Simulation summary

Q: What does DFT (r2SCAN) give for LaUO2(CN2) [Cm]?
A: The EFG Vzz (La) is 8.40 ×10²¹ V/m², the asymmetry parameter of the electric field gradient at La is 0.11, the size of the La NMR quadrupolar coupling CQ is 41.8 MHz, the max. NQR freq. (La) is 8.95 MHz, the EFG Vzz (C) is -3.92 ×10²¹ V/m² and the asymmetry parameter of the electric field gradient at C is 0.04.

Task: estimate the DFT (r2SCAN) result for BaLaSn [I4/mmm].
Answer: EFG Vzz (Ba) 0.53 ×10²¹ V/m², asymmetry parameter of the electric field gradient at Ba 0.00, size of the Ba NMR quadrupolar coupling CQ 3.04 MHz, max. NQR freq. (Ba) 1.52 MHz, EFG Vzz (La) 19.8 ×10²¹ V/m² and asymmetry parameter of the electric field gradient at La 0.32

Q: What does DFT (r2SCAN) give for NbRhZn [Imm2]?
A: The EFG Vzz (Nb) is -0.42 ×10²¹ V/m², the asymmetry parameter of the electric field gradient at Nb is 0.36, the size of the Nb NMR quadrupolar coupling CQ is 3.26 MHz, the max. NQR freq. (Nb) is 0.538 MHz, the EFG Vzz (Rh) is -4.46 ×10²¹ V/m² and the asymmetry parameter of the electric field gradient at Rh is 0.04.

Q: What does r2SCAN+rVV10 give for La8As3NS3 [R-3m]?
A: The EFG Vzz (As) is 2.10 ×10²¹ V/m², the asymmetry parameter of the electric field gradient at As is 0.82, the size of the As NMR quadrupolar coupling CQ is 15.8 MHz, the max. NQR freq. (As) is 8.72 MHz, the EFG Vzz (N) is -0.07 ×10²¹ V/m² and the asymmetry parameter of the electric field gradient at N is 0.00.

Task: estimate the r2SCAN+rVV10 result for RbSc5Se8 [C2/m].
Answer: EFG Vzz (Rb) 4.08 ×10²¹ V/m², asymmetry parameter of the electric field gradient at Rb 0.70, size of the Rb NMR quadrupolar coupling CQ 13.2 MHz and max. NQR freq. (Rb) 7.09 MHz

Q: What does DFT (r2SCAN) give for BaRhP [Cmce]?
A: The EFG Vzz (Ba) is -4.06 ×10²¹ V/m², the asymmetry parameter of the electric field gradient at Ba is 0.27, the size of the Ba NMR quadrupolar coupling CQ is 23.2 MHz, the max. NQR freq. (Ba) is 11.7 MHz, the EFG Vzz (Rh) is 12.0 ×10²¹ V/m² and the asymmetry parameter of the electric field gradient at Rh is 0.23.

Q: What does r2SCAN+rVV10 give for C8H13NO3S [P21]?
A: The EFG Vzz (N) is -12.1 ×10²¹ V/m², the asymmetry parameter of the electric field gradient at N is 0.22, the size of the N NMR quadrupolar coupling CQ is 5.96 MHz, the max. NQR freq. (N) is 4.80 MHz, the EFG Vzz (S) is 5.88 ×10²¹ V/m² and the asymmetry parameter of the electric field gradient at S is 0.61.

Q: What does DFT (r2SCAN) give for Sc3Zr4Al [Immm]?
A: The EFG Vzz (Al) is -1.32 ×10²¹ V/m², the asymmetry parameter of the electric field gradient at Al is 0.39, the size of the Al NMR quadrupolar coupling CQ is 4.68 MHz and the max. NQR freq. (Al) is 1.36 MHz.

Q: What does r2SCAN+rVV10 give for Zn2Br3Cl [Pmm2]?
A: The EFG Vzz (Cl) is 12.3 ×10²¹ V/m², the asymmetry parameter of the electric field gradient at Cl is 0.98, the size of the Cl NMR quadrupolar coupling CQ is 24.2 MHz and the max. NQR freq. (Cl) is 13.9 MHz.

Q: What does DFT (r2SCAN) give for YCu2Zn2 [I4/mmm]?
A: The EFG Vzz (Y) is 6.09 ×10²¹ V/m², the asymmetry parameter of the electric field gradient at Y is 0.00, the EFG Vzz (Cu) is -2.40 ×10²¹ V/m², the asymmetry parameter of the electric field gradient at Cu is 0.00, the size of the Cu NMR quadrupolar coupling CQ is 12.8 MHz and the max. NQR freq. (Cu) is 6.38 MHz.

Q: What does r2SCAN+rVV10 give for Tl2AlCr2Te6 [C2/m]?
A: The EFG Vzz (Tl) is -7.80 ×10²¹ V/m², the asymmetry parameter of the electric field gradient at Tl is 0.14, the EFG Vzz (Al) is -0.59 ×10²¹ V/m², the asymmetry parameter of the electric field gradient at Al is 0.43, the size of the Al NMR quadrupolar coupling CQ is 2.08 MHz and the max. NQR freq. (Al) is 0.602 MHz.

Q: What does r2SCAN+rVV10 give for AgCu2SbTe4 [I-42m]?
A: The EFG Vzz (Ag) is 0.24 ×10²¹ V/m², the asymmetry parameter of the electric field gradient at Ag is 0.00, the EFG Vzz (Cu) is -0.79 ×10²¹ V/m², the asymmetry parameter of the electric field gradient at Cu is 0.00, the size of the Cu NMR quadrupolar coupling CQ is 4.19 MHz and the max. NQR freq. (Cu) is 2.10 MHz.